DFT results

We ran r2SCAN+rVV10 on MnVO3(SO4) (space group P21) and found that its crystallographic density Dx is 3.03 g/cm³ and its cohesive energy is 5.10 eV per atom.
When TiV2Cr (space group F-43m) is calculated with DFT (PBE), the net magnetic moment μ is 0.00 μB per atom.
We ran HSE06 hybrid DFT on BaAu2O4 (space group Cmmm) and found that its net magnetic moment μ is 0.00 μB per atom.
When AlRuO4 (space group I41md) is calculated with r2SCAN+rVV10, the crystallographic density Dx is 5.47 g/cm³, the E_hull (compound itself excluded from the hull) is -11 meV/atom and the cohesive energy is 5.68 eV per atom.